DFT results

We ran r2SCAN on K1 Ru2 Sb2 in I4/mmm and found that its total magnetic moment per atom is 0.0 μB/atom.